Calculated properties

Within DFT-r2SCAN, MgSe<sub>2</sub> (I4/mcm, tetragonal) is found to have a theoretical density of 4.815 g/cm^3, a ⟨d<sub>NN</sub>⟩ of 2.560 angstrom, an a of 6.027 angstrom, a length of lattice vector c of 6.921 angstrom and a Mg-site bond length averaged over the 8 nearest neighbours of 2.900 angstrom.